DFT results

crystal & case & method & remark & result \\
\hline
bare TiN(100) & reaction Ru(tmm)(CO)3 → Ru(tmm)(CO)2* + CO* (Ru(tmm)(CO)3 = tricarbonyl(trimethylenemethane)ruthenium) at a full inhibitor layer of pentanenitrile (bound by BuCN → C5H8N* + ½ H2; 2.8 per nm²), 1.78 nm² cell, gas at 10 Pa & transition-state theory on rev-vdW-DF2//r2SCAN+rVV10 & not checked against measurements; from a constrained structure, not a true saddle; its electronic state is in doubt; with estimated vibrations & Arrhenius activation energy of the reaction from the adsorbed state (250 °C) 1.50 eV; log10 of the rate constant of the reaction from the adsorbed state in s⁻¹ (250 °C) -1.4; log10 of the forward rate per site in s⁻¹, ignoring the reverse reaction (250 °C) -9.9 \\
bare Ru(0001) slab & reaction HfI4 → HfI3* + I* at a full inhibitor layer of acetic acid (bound by AcOH → C2H3O2* + ½ H2; 7.6 per nm²), 1.57 nm² cell, gas at 10 Pa & transition-state theory on optB88-vdW//r2SCAN+rVV10 & not checked against measurements; from a constrained structure, not a true saddle; the inhibitors move aside, over an unknown barrier; the top may be a constrained point on the way into the layer; with estimated vibrations & log10 of the rate constant of the reaction from the adsorbed state in s⁻¹ (250 °C) 0.4 \\
O-MoH(C$_{5}$H$_{5}$)$_{2}$*-modified a-HfO$_{2}$ (6.7 OH per square nanometre), the chemisorbed product of O-H* + MoCp2H2 → O-MoH(C$_{5}$H$_{5}$)$_{2}$* + H$_{2}$ & reaction MoH(C5H5)2* + H2 → MoH2(C5H5)2* + H* (with that H on an atom that held the fragment), 1.19 nm² cell & r2SCAN+rVV10 & a product has no bond to the surface, and might desorb; one patch of a glass that a learned potential made; other bonds change too & length of the new H-O bond in the product 0.97 Å; length of the new Mo-H bond in the product 1.69 Å \\
amorphous SiO$_{2}$ surface with an OH density of 4.1 nm⁻² & dicobalt hexacarbonyl tert-butylacetylene adsorbed on a full inhibitor layer of (dimethylamino)trimethylsilane (bound by SiMe3(NMe2) + H* → SiC3H9* + C2H7N; 2.8 per nm²), less one molecule per cell,, 1.45 nm² cell, gas at 10 Pa & transition-state theory on r2SCAN+rVV10 & not checked against measurements; one patch of a glass that a learned potential made; the slab has a lower form; with estimated vibrations & log10 of the equilibrium fractional coverage by the intact molecule, ignoring reactions (250 °C) -7.7 \\
0.50 ML O/W(110) in the (2×1) phase (3-fold hollow sites) & reaction [C2H6N]* + HfCl4 → Cl* + [C2H6N]HfCl3* at a full inhibitor layer of (dimethylamino)trimethylsilane (bound by SiMe3(NMe2) → SiC3H9* + C2H6N*; 1.2 per nm²), 1.70 nm² cell & r2SCAN+rVV10 & an unconfirmed saddle; other bonds change too & reacting Hf-N distance at the transition state 3.20 Å; reacting Hf-Cl distance at the transition state 2.36 Å; reacting Cl-W distance at the transition state 3.83 Å \\
bare Cu(111) & full inhibitor layer of CF3C2H4SH (bound by CF3C2H4SH → C3H4SF3* + ½ H2), 1.48 nm² cell, 6.1 molecules per nm² & r2SCAN+rVV10 & - & diameter of the widest opening once the most weakly held molecule is removed 2.7 Å; fraction of the surface covered by the molecules' van der Waals spheres 1; diameter of the widest opening 0.0 Å; mean height of the molecules' top atoms above the surface 6.8 Å \\